r²SCAN gives 12H-Na2Ba6Ru2V2O17 an electric field gradient Vzz at Na of -0.62 ×10²¹ V/m², a quadrupole asymmetry parameter for sodium of 0.01, a magnitude of e²qQ/h at the Na site of 1.55 MHz, a maximum sodium nuclear quadrupole resonance (NQR) frequency of 0.774 MHz, an electric field gradient Vzz at Ru of -1.39 ×10²¹ V/m² and a quadrupole asymmetry parameter for ruthenium of 0.04. r2SCAN shifted to the HSE06 gap gives NaNd3GeS7 [P63] a refractive index in the long-wavelength limit of 2.51, a high-frequency dielectric constant of 6.28, an index of refraction n for 589 nm light of 2.65, a double refraction at long wavelengths of 0.015, a Δn at 589 nm of 0.015 and a Vd of 14.